Computed values

compound & symmetry & case & method & result \\
\hline
LaYAgAl & P4mm & on the lattice of LaYAgZn & r²SCAN & mean nearest-neighbour (NN) spacing 3.105 Å; average nearest-neighbor distance at the 13-coordinate Al site 3.342 Å \\
VWRhPt & Pmmm, no. 47 & [100], [001] shear strain component = +3% & r²SCAN & mean nearest-neighbour (NN) spacing 2.685 Å; shortest Pt–neighbor distance in the first coordination shell 2.685 Å; longest Pt–X distance (X = first-shell neighbor) 2.767 Å \\
InGa$_{2}$Al$_{3}$Sb$_{6}$ & P3m1, no. 156 & +2% (11$\bar{2}$0) biaxial strain, out-of-plane dimension fixed & r²SCAN & mean nearest-neighbour (NN) spacing 2.715 Å; shortest Ga–neighbor distance in the first coordination shell 2.702 Å; longest Ga–X distance (X = first-shell neighbor) 2.733 Å \\
Cd$_{2}$Zn$_{4}$S$_{3}$Se$_{3}$ & P3m1, no. 156 & +1% (10$\bar{1}$0) biaxial strain, out-of-plane dimension fixed & HSE & mean nearest-neighbour (NN) spacing 2.454 Å; shortest Zn–neighbor distance in the first coordination shell 2.366 Å; longest Zn–X distance (X = first-shell neighbor) 2.487 Å \\